With harmonic transition-state theory on r2SCAN+rVV10//rev-vdW-DF2, we obtain for the reaction Al(hfac)Cl2* → AlCl2* + hfac* on Al/Cu-terminated η2-CuAl(001) (axes b < c < a) (hfac: hexafluoroacetylacetonate) (remark: the same calculation in rev-vdW-DF2 missed its lab check on barriers) a base-10 logarithm of the forward reaction rate constant in s⁻¹ at 200 °C of -3.7, a base-10 logarithm of the forward reaction rate constant in s⁻¹ at 300 °C of -0.7, a base-10 logarithm of the forward reaction rate constant in s⁻¹ at 400 °C of 1.5, a log10 of the site-normalized backward rate constant in s⁻¹ at unit coverages, 300 °C of 6.9 and a log10 of the reactive sticking coefficient at 300 °C of 0.0. With DFT-HSE06, we obtain for orthorhombic Pca2_1 Hf0.5Zr0.5O2:Ca (3.12% of cation sites) with compensating vacancies on 1.56% and additional uncompensated vacancies on 1.56% of the O sites (zero stress, single Zr16Hf15CaO62 SQS, single domain, axis 1 ∥ long axis, axis 3 ∥ P (fluorite reference)) (remark: not checked against measurements) a d33 of -1.0 pm/V, a d31 of -2.5 pm/V, a d32 of -1.7 pm/V, a d15 of -0.3 pm/V, a d24 of 8.9 pm/V and a d33,f with in-plane substrate clamping, along c of -2.21 pm/V. With transition-state theory on HSE06-D3(BJ)//r2SCAN+rVV10, we obtain for the reaction Ta-O-H* + AlMe3 → Ta-O-AlMe2* + CH4 (next cycle's ligand exchange; following O-H* + TaCl5 → O-TaCl4* + HCl and then O-TaCl4* + H2O → O-TaCl3(OH)* + HCl and then O-TaCl3(OH)* + H2O → O-TaCl2(OH)2* + HCl and then O-TaCl2(OH)2* + H2O → O-TaCl(OH)3* + HCl and then O-TaCl(OH)3* + H2O → O-Ta(OH)4* + HCl; the grafted Ta is bonded to one O and one OH of the surface) on α-cristobalite SiO2(101) surface with 4.9 single silanol groups/nm² (1.63 nm² supercell) (remark: r2SCAN+rVV10 missed its lab check on barriers) a common logarithm of the rate coefficient in s⁻¹ for reaction from the adsorbed state at T = 100 °C of 4.3, a common logarithm of the rate coefficient in s⁻¹ for reaction from the adsorbed state at T = 200 °C of 6.4, a common logarithm of the rate coefficient in s⁻¹ for reaction from the adsorbed state at T = 300 °C of 7.7 and a common logarithm of the rate coefficient in s⁻¹ for reaction from the adsorbed state at T = 400 °C of 8.6. Calculations on a free-standing (001) slab of polar orthorhombic (Pca21) ZrO2 with 6 cation layers (polar direction c, 1×2 lateral cell, positive face capped with 2 OH⁻ and negative face with 2 H⁺, 1 Ba atoms on the Zr sublattice and 1 vacant O site per 53 Å² cell, dopants confined to the outermost cation layer of the positive-polarity face) with r2SCAN on r2SCAN+rVV10 geometries (remark: not checked against measurements; includes a lasting rearrangement of the host) yield a solution energy per Ba from rock-salt (B1) BaO, precipitating monoclinic ZrO2 of -1.776 eV per Ba. Calculations on a defect pair of Ag incorporated on the Zn sublattice and Na incorporated on the Zn sublattice in zinc-blende ZnS (energetically preferred configuration in each charge state) with DFT-HSE06 (remark: not checked against measurements) yield a relaxation volume ΔV_rel of the 0 charge state of 22.2 Å^3, a minimum dE_f/dε over defect orientations for biaxial tensile strain in the (001) plane, charge state 0 of -127 meV/%, a largest (most positive or least negative) strain derivative of the formation energy among defect orientations, (001) biaxial tension, q = 0 of -4 meV/%, a rate of change of the formation energy with uniaxial-stress tensile strain along [110], q = 0, lowest value over orientations of -78 meV/% and a strain derivative of the defect formation energy for uniaxial stress along [110] (tensile strain positive), charge state 0, maximum over defect orientations of 41 meV/%. Calculations on H2O* → OH* + H*, Ir(111), 2.5 Me-amd nm⁻² precoverage (1.61 nm² cell, Me-amd: N,N'-dimethylacetamidinate) with RPBE//rev-vdW-DF2 (remark: it binds differently on the clean surface; the clean surface's cell may differ in width) yield a ΔETS relative to the clean surface (gas-phase reference for both) of -0.05 eV. Calculations on N on O's site next to Sr on Hf's site in HfO2 [Pca21] (charge 0, spin 1/2, on the O site with 3 Hf at a mean 2.10 Å, about C1 symmetry, nucleus: O with 3 Hf at 1.99 to 2.18 Å, 2.72 Å from the atom with the most spin) with DFT-HSE06 (remark: the electron may be partly the host's own) yield a Fermi contact hyperfine coupling a_iso of ¹⁷O of -6.17 MHz, an anisotropic ¹⁷O hyperfine coupling constant b (A∥ = a + 2b) of -3.17 MHz, a ¹⁷O quadrupole coupling constant of 1.09 MHz, an EFG asymmetry parameter η of 0.69, a net unpaired spin inside the atomic Voronoi polyhedron of 0.017 electrons and a s-projected spin magnetization within the atom's PAW sphere of 0.001 electrons. Calculations on a Zn atom (bonded to 4 O; 3.15 Å from the defect) at an O vacancy (charge 0; the missing O was bonded to 1 In and 3 Zn; nearest metals Zn at 1.5 Å, Zn at 2.0 Å, Zn at 2.4 Å, In at 2.5 Å and Zn at 3.1 Å) in indium zinc oxide (amorphous, 1 In per 5 Zn) with LAK on r2SCAN geometries (remark: such values missed their lab check; a learned potential made the glass) yield a nuclear quadrupole coupling constant C_Q of ⁶⁷Zn of 33.4 MHz. With DFT-r2SCAN, we obtain for the recoil ejection of Cl from the surface of rearranged form of bare β-Ga2O3(010), then modified (O replaced by 2 Cl: 2.9 per nm²) (Cl recoil perpendicular to and away from the surface, outermost site, 1 Cl–Ga surface bond, cell area 1.37 nm², 0 K) (remark: not checked against measurements) an unrelaxed removal energy of neutral Cl (all atoms fixed) of 4.06 eV. With HSE06 on r2SCAN+rVV10 geometries, we obtain for a 4-layer GaS slab in the AbbA/BccB/CbbC/BaaB stacking order (stacking written from the bottom layer up, anion sites capitalized) (remark: not checked against measurements) a calculated energy gap of 2.54 eV. With HSE06 on r2SCAN geometries, we obtain for an O atom (bonded to 2 In and 1 Ga; to 3 In and 1 Ga without the defect; 2.07 Å from the defect) at an O vacancy (charge +2; the missing O was bonded to 2 In and 2 Ga; nearest metals Ga at 2.3 Å, In at 2.4 Å, Ga at 2.4 Å, In at 2.4 Å and Ga at 3.3 Å) in indium gallium oxide (amorphous, 1 In per 2 Ga) (remark: such values missed their lab check; a learned potential made the glass) a NQCC C_Q for ¹⁷O of 4.24 MHz. With optB88-vdW//rev-vdW-DF2, we obtain for the elementary step Mo(NH)(PF3)* → Mo(PF3)* + NH* on the Mo/N termination of β-Mo2N(001) (remark: this method puts whole depositions too far uphill) a reaction energy relative to isolated adsorbed species, without coadsorbate interactions of 0.34 eV. With r2SCAN on r2SCAN+rVV10 geometries, we obtain for a substrate-free Hf0.5Zr0.5O2 film 6 cation layers thick, cut parallel to the (101) plane of the tetragonal P42/nmc crystal (hkl for a, b, c = 3.6, 3.6, 5.2 Å, Hf and Zr on alternating planes, no adsorbates, 2 Sm_Hf and 1 V_O in each 45 Å² surface cell, dopants in the first subsurface cation layer) (remark: the same calculation in r2SCAN+rVV10 missed its lab check; the doped film is only metastable with the dopants in the middle; includes a rearrangement of a face with the dopants in the middle) a segregation energy relative to the film midplane, with E_seg < 0 meaning segregation is favourable of -0.522 eV per Sm. Calculations on an In atom (neighbours O at 2.05, 2.07, 2.10, 2.16 and 2.18 Å; nearest metal Ga at 2.99 Å; 4.82 Å from the defect) at an O vacancy (charge +1; the missing O was bonded to 3 Ga; nearest metals Ga at 1.9 Å, Ga at 2.0 Å, Ga at 2.4 Å, Ga at 2.9 Å and In at 3.7 Å) in amorphous In-Ga oxide (In:Ga = 1:5) with HSE06 on r2SCAN geometries (remark: not checked against measurements; a learned potential made the glass; this method's Ga and In couplings were 30 to 70% too small in two measured radicals; the isotropic part lacks core polarization; this form is never the stable one in HSE06) yield an isotropic ¹¹⁵In HFCC of 47.9 MHz, a ¹¹⁵In hyperfine coupling tensor principal component (smallest in magnitude) of 45.3 MHz, a middle eigenvalue of the In-115 hyperfine matrix (ordered by magnitude) of 45.7 MHz and a largest-magnitude principal value of the ¹¹⁵In hyperfine tensor of 52.7 MHz. Calculations on the gas-phase protolysis MoCp2Cl2 + HI → MoCp2ClI + HCl with PBE0-D3(BJ)//ωB97X-D3(BJ) (remark: the same calculation in ωB97M-V missed its lab check on activation energies; spin-contaminated) yield an activation enthalpy at 298 K relative to the separated reactants on the singlet surface of 54.7 kJ mol⁻¹. With r2SCAN on HSE06 geometries, we obtain for Ga on Zr's site next to Ta on Zr's site in monoclinic ZrO2 [P21/c] (charge -1, spin 1/2, about C1 symmetry, nucleus: Ga with 6 O at 1.92 to 2.23 Å, part of the defect, 3.71 Å from the atom with the most spin) (remark: the isotropic part lacks core polarization; in a test radical the isotropic part was over 25% off the all-electron value) a ⁶⁹Ga isotropic hyperfine coupling of 38.0 MHz and a b(⁶⁹Ga) (axial hf term, A∥ = a + 2b) of 0.57 MHz. With optB88-vdW//rev-vdW-DF2, we obtain for the reaction AlHI2* → AlHI* + I* on Al-terminated NiAl(100) (remark: the same calculation in rev-vdW-DF2 missed its lab check; the saddle has no imaginary mode on a rigid slab; an earlier saddle may be higher) an activation energy (Ea) relative to the adsorbed reactant state of 0.01 eV and a saddle-point energy with respect to the gaseous reactant of -2.96 eV. With r2SCAN with a full core hole, we obtain for an O atom (neighbours Ga at 1.95 Å (which has 4 O), In at 2.15 Å (5 O), In at 2.16 Å (5 O), In at 2.62 Å (6 O)) in amorphous InGaZnO4 of low density (4.75 g/cm³) (defect-free, quenched sample 5, 1 eV broadening, energy scale calibrated to ZnO's measured peak) (remark: such values missed their lab check; a learned potential made the glass) a leading-edge position of the O K-edge XAS at σ_abs = 0.25 Mb of 532.00 eV, a spectral centroid Ec of the oxygen K-edge absorption in the range 528 to 548 eV of 538.34 eV, an O K-edge NEXAFS peak position (1st of 2) of 533.5 eV and an O K-edge NEXAFS peak energy (2nd peak out of 2) of 539.2 eV. Calculations on one F atom replacing one O atom in amorphous In-Ga-Zn oxide (In:Ga:Zn atomic ratio 3:1:2) (taking the place of an O originally bonded to Zn 1.94 Å, Ga 1.95 Å, Zn 2.06 Å, In 2.24 Å) with DFT-HSE06 (remark: a learned potential made the glass; not checked against measurements; one site in one model; one of its charges may have a lower form; may include the glass's own relaxation; includes a lasting rearrangement of the glass; in a larger cell the conduction band may take its electrons) yield a (1+/1-) CTL below the CBM of -1.85 eV. Calculations on O3 adsorbed on Rh(211) precovered with 1.7 acac per nm² (1.78 nm² cell, acac: acetylacetonate) with optB88-vdW//rev-vdW-DF2 (remark: the same calculation in rev-vdW-DF2 missed its lab check on clean surfaces; an adsorbed state may be short-lived; only a state on top of the layer, and a chemisorbed one may have been missed; it may split as it lands) yield an adsorption energy E_ads (negative = bound) of -0.68 eV. With rev-vdW-DF2, we obtain for H at a subsurface interstitial site of the Si-terminated C49-TiSi2(021) surface (axes a < c < b, 1.2 H atoms/nm², most stable site up to 2.37 Å deep) (remark: the real surface would probably be partly covered by its own adatoms) a signed vertical distance of H above the clean slab's top atoms of -1.30 Å, a d_min(H–Si) of 1.70 Å, a d_min(H–Ti) of 1.93 Å and an AIM atomic charge q_H of -0.61 e. Calculations on diamond-cubic Ge (Fd-3m) with 3.12% of its atoms replaced by Cd (1.4×10²¹ cm⁻³) (non-SOC calculation, ordered array of neutral impurities, host at its undoped r2SCAN lattice constants, conduction band edge defined at L) with LAK on r2SCAN geometries (remark: the same calculation in HSE06 missed its lab check) yield an increase in the optical gap ΔEg,opt (undoped host, rigid bands, equal hole density) of 1.239 eV, a hole optical mass from rigid-band filling of the pure host to the same carrier concentration of 0.372 mₑ and a ħω_p (unscreened, undoped host in the RBA, equal hole density) of 3.18 eV. Calculations on a C atom (in C2H5; bonded to 2 H and C, and to 3 Co of the surface) of the adsorbed product of the step ZnEt2 → ZnEt* + Et* on bare (0001)-oriented cobalt surface (coverage 1.19 × 10¹⁴ cm⁻²) with r2SCAN on r2SCAN+rVV10 geometries (remark: the product may have lower forms) yield a Bader charge on C in the ground state of -0.41 e, a Bader charge of C with the core hole (hole charge included) of -1.18 e and a change in adsorbate Bader electron population from the ground state to the core-hole state (overestimates electron transfer) of 0.70. Calculations on CCHC(O)O(ads) → CCHCO(ads) + O(ads) on the Pt(111) surface with r2SCAN+rVV10//rev-vdW-DF2 (remark: the same calculation in rev-vdW-DF2 missed its lab check) yield an activation energy (Ea) relative to the adsorbed reactant state of 1.23 eV. With r2SCAN+rVV10 on rescaled rev-vdW-DF2 geometries, we obtain for nitrogen interstitial in the subsurface region of Al3Ta(110) (Al-terminated) (N areal density 1.4 nm⁻², energetically preferred site between 2.15 and 5 Å deep) (remark: the same calculation in rev-vdW-DF2 missed its lab check on pure metals) an E_abs(N) vs. NH3(g) − 3/2 H2(g) (exothermic if < 0) of 1.37 eV and an energy relative to the adsorbed state N* of 1.26 eV. Calculations on Ru diffusion along the Σ3 (112)[1-10] symmetric tilt grain boundary in fcc Cu with DFT-r2SCAN (remark: this method missed its lab check) yield a [1-10] diffusion activation energy, migration plus any defect formation of 1.48 eV and a [11-1] diffusion activation energy, migration plus any defect formation of 1.81 eV. With DFT-r2SCAN, we obtain for Zn-doped BAs (F-43m, 3.12% of B sites substituted, 1.1×10²¹ cm⁻³) (without spin-orbit coupling, periodic arrangement of neutral dopant atoms, undoped bulk r2SCAN cell dimensions) (remark: the same calculation in HSE06 missed its lab check) a hole optical mass from rigid-band filling of the pure host to the same carrier concentration of 0.347 mₑ and a ħω_p (unscreened, undoped host in the RBA, equal hole density) of 2.13 eV. Calculations on the gas-phase protolysis Co(acac)2 + CH3CH(CH3)OH → Co(CH3CH(CH3)O)(acac) + Hacac (Hacac: acetylacetone (enol), acac: acetylacetonate) with collision-limit rate theory on ωB97M-V//ωB97X-D3(BJ) (remark: this method missed its lab check on rates; no saddle was found, and the real rate may be far lower) yield a log10 of the upper-bound bimolecular rate constant in cm³/(molecule·s) at 100 °C (high-pressure limit) of -24.4, a log10 of the upper-bound bimolecular rate constant in cm³/(molecule·s) at 200 °C (high-pressure limit) of -20.9, a log10 of the upper-bound bimolecular rate constant in cm³/(molecule·s) at 300 °C (high-pressure limit) of -18.7 and a log10 of the upper-bound bimolecular rate constant in cm³/(molecule·s) at 400 °C (high-pressure limit) of -17.1. Calculations on He migration by the interstitial mechanism in Ti5Si3 [P63/mcm] with RPBE on rescaled r2SCAN geometries (remark: not checked against measurements) yield a diffusion barrier along [001] without ZPE correction of 0.33 eV and an energy barrier for [001] diffusion with zero-point vibrational energy from r2SCAN of 0.27 eV. Calculations on the aqueous cleavage of the Ti-N bond of Ti(NH2)3-NHTi(NH2)3 (a cluster model of a nitrogen-rich nitride of Ti) by H2O2 (keeping its O-O bond) (1 M etchant, 3 more waters treated explicitly, bond from the metal to the incoming group forms first) with PBE0-D3(BJ)/SMD//B3LYP-D4 (remark: this method missed its lab check; includes the metal's uptake of water; the metal may hold too few waters; forms with a further bridge, which can be much lower, were left out) yield a G(TS4) − G(separated reactants) for Ti-N cleavage at 25 °C of -419.9 kJ mol⁻¹. Calculations on Re substituting for Nb in amorphous NbN (average over sites) with RPBE on r2SCAN geometries (remark: not checked against measurements; a learned potential made the glass; sites were chosen for an easy hop of the host's atom) yield a binding energy to a neighboring Nb vacancy (positive = attractive) of -0.02 eV, a vacancy-mediated migration barrier into an adjacent Nb vacancy of 1.54 eV and a relative activation energy for vacancy hopping vs Nb (barrier difference less binding) of 0.11 eV. Calculations on Rh(CH2CHCH) adsorbed on the Al/Rh-terminated (110) surface of RhAl precovered with Al at 11.9 nm⁻² (surface cell area 1.01 nm²) with optB88-vdW//rev-vdW-DF2 (remark: the same calculation in rev-vdW-DF2 missed its lab check on clean surfaces) yield an E_form (ref. Rh(s), CH4(g), H2(g)) of 1.05 eV.